{"formula": "ZnGaInO₄", "sg": "P2/m", "case": "Li substitutional on Zn paired with a N substitutional on O, ordered cations, at the O site with nearest neighbours 2 Ga + 2 Zn (d_avg = 2.03 Å), spin moment 1 μB in the +1 charge state and 0 μB in the 0 charge state", "xc": "HISS", "remark": "one charge is never the lowest (negative U); this method missed its lab check", "donor level (+1/0) above Ev [eV]": 2.19, "donor level (+1/0) below Ec [eV]": 1.85}